Simulation summary

Crystal  Symmetry  Case  Method  Remark  top zone-centre optical mode [cm^-1]
B2 CoGa  Pm-3m  +3% biaxial strain in the (111) plane  LDA  without LO-TO splitting  270
Sb6GaP4As3  R3m  on the lattice of In6GaP4As3  r2SCAN  without LO-TO splitting  281